| Formula | Symmetry | Case | Functional | Remark | Defect formation enthalpy ΔHf [eV] | experiment |
|---|---|---|---|---|---|---|
| LaYAl2O6 | R32 | Y_La^{×}, supercell size: 40 atoms, reference: pure elements | GGA-PBEsol | - | 0.02 | - |
| YScInN3 | I4mm | V_N^{×} (next to 1 In, 4 Sc and 1 Y), supercell size: 30 atoms, reference: pure elements | GGA-PBEsol | - | 2.50 | - |
| cubic SrTiO3 | Pm-3m | neutral Sr vacancy, 40-atom cell, from the pure elements | GGA-PBEsol | doubtful | 8.72 | - |
| Mg5Zn2O7 | C2/m | neutral O vacancy (next to 3 Mg and 3 Zn), 56-atom cell, from the pure elements | r2SCAN+D3(BJ)-ATM | - | 5.80 | - |
| YSeH | P-6m2 | V_Y^{×}, supercell size: 24 atoms, reference: pure elements | GGA-PBEsol | - | 9.07 | - |
| Zr3Ta3Al2C4 | P-3m1 | neutral Zr vacancy (6-fold site), 36-atom cell, from the pure elements | GGA-PBEsol | - | 6.36 | - |
| Li2TaNbO6 | R3 | V_Ta^{×}, supercell size: 40 atoms, reference: pure elements | PET-OMat-S (machine-learned potential) | - | 17.29 | - |
| WMoS2Se2 | Pm | neutral Mo vacancy (site 2 of 2), 24-atom cell, from the pure elements | MACE-MPA-0+D3(BJ) (machine-learned potential) | - | 4.39 | - |
| SnSi4C5 | Cm | Si_i^{×}, supercell size: 30 atoms, reference: pure elements | LDA | doubtful | 8.38 | - |
| Hf2ZrTiO8 | Cmmm | neutral O vacancy (next to 2 Hf and 1 Zr), 24-atom cell, from the pure elements | GGA-PBEsol | - | 6.80 | - |
| HfZrSi2O8 | I-4 | neutral Zr vacancy, 60-atom cell, from the pure elements | LDA | doubtful: it includes the strain energy of another functional's geometry | 17.36 | - |
| germanium-I | - | V_Ge^{×}, supercell size: 32 atoms, reference: pure elements | GGA-PBE | doubtful: it includes the strain energy of another functional's geometry | 1.86 | Ge (Fd-3m): vacancy formation energy 2 eV (quenching) |
| tetragonal zirconium oxysulfide | - | O_i^{×}, supercell size: 24 atoms, reference: pure elements | GGA-PBE | - | -0.06 | - |
| TaNbC2 | P-6m2 | Nb_Ta^{×}, supercell size: 32 atoms, reference: pure elements | PET-MAD-S 1.6 (machine-learned potential) | - | 0.14 | - |
| PtSeTe | P3m1 | V_Te^{×}, supercell size: 27 atoms, reference: pure elements | PBE+D3(BJ) | - | 2.54 | - |
| Ga5Al2Sb7 | Imm2 | V_Al^{×}, supercell size: 28 atoms, reference: pure elements | GGA-PBEsol | doubtful | 2.03 | - |
| Rb2PtI6 | Fm-3m | neutral O interstitial, 36-atom cell, from the pure elements | LDA | doubtful: it includes the strain energy of another functional's geometry | 1.50 | - |
| RuCo3Si4 | R3 | V_Co^{×}, supercell size: 32 atoms, reference: pure elements | MACE-MPA-0 (machine-learned potential) | - | 1.48 | - |
| MoWS4 | P-6m2 | W_Mo^{×}, supercell size: 24 atoms, reference: pure elements | LDA | doubtful: it includes the strain energy of another functional's geometry | 0.16 | - |
| Ta2AsP | Imm2 | V_P^{×}, supercell size: 36 atoms, reference: pure elements | PET-MAD-S 1.6 (machine-learned potential) | - | 4.45 | - |
| Si3GeO8 | C2 | Ge_Si^{×} (site 1 of 2), supercell size: 24 atoms, reference: pure elements | WC | doubtful: it includes the strain energy of another functional's geometry | 3.75 | - |
| NbMoSe4 | P-6m2 | V_Mo^{×}, supercell size: 24 atoms, reference: pure elements | PET-OMAD-S (machine-learned potential) | doubtful: it includes the strain energy of another functional's geometry | 5.07 | - |
| GeBiSbSe4 | R3m | V_Se^{×} (next to 3 Sb), supercell size: 28 atoms, reference: pure elements | LDA | doubtful: it includes the strain energy of another functional's geometry | 1.77 | - |
| ZrSiC2 | R3m | neutral Si vacancy, 64-atom cell, from the pure elements | r²SCAN | - | 6.83 | - |